Computed values

formula; symmetry; system; functional; remark; substitutional energy [eV]
tetragonal Sr2MnTe2F2; No. 115; Cu_Mn center, 1 out of 4; vdW-DF2; doubtful: it includes the strain energy of another functional's geometry; 1.0
tetragonal Sr2Cu3InSn4 intermetallic; No. 115; Li_Cu center (5-fold site), 1 out of 12; SOGGA11; doubtful: it includes the strain energy of another functional's geometry; -0.7
tetragonal Pt2SSe; No. 115; O_S center, 1 out of 8; MACE-MPA-0 (machine-learned potential); -; 0.6
tetragonal ScNi9Ge2 (scandium nickel germanide); No. 123; Sn_Ge center, 1 out of 8; optPBE-vdW; doubtful: it includes the strain energy of another functional's geometry; 0.5
cubic V3Ni intermetallic; No. 223; Al_Ni center, 1 out of 8; r2SCAN meta-GGA; -; -0.1
tetragonal Ca3HfPd4 intermetallic; No. 123; Ti_Hf center, 1 out of 4; r2SCAN meta-GGA; -; 0.5
triclinic LiAlMo2O8 (lithium aluminum molybdenum oxide); No. 2; W_Mo center (site 1 of 2), 1 out of 8; DFT-LDA; doubtful: it includes the strain energy of another functional's geometry; -0.6
L10 AuCu; -; Co_Au center, 1 out of 16; PET-OMat-S (machine-learned potential); -; 1.0
hexagonal Sc2SeS; No. 194; Br_Se center, 1 out of 8; HSE06 hybrid DFT; -; 1.6
monoclinic InGa6As6Sb; No. 8; Cd_Ga center (site 5 of 6), 1 out of 18; r2SCAN meta-GGA; -; 0.9
Ni2Ge; P63/mmc; Zr substituting for Ni (14-fold site), 1 in 24; MACE-MPA-0 (machine-learned potential); -; -0.4
orthorhombic TaFeAs (tantalum iron arsenide); No. 62; Mo_Ta center, 1 out of 8; r2SCAN+SOC; doubtful: it includes the strain energy of another functional's geometry; 0.9